## Y3Sc2GaN6 (space group P2/m)
DFT (PBEsol) results
E_form: -1.53 eV per atom

## Zr3TiSnAl3 (space group Pm)
PET-OMat-S (machine-learned potential) results
E_form: -0.40 eV per atom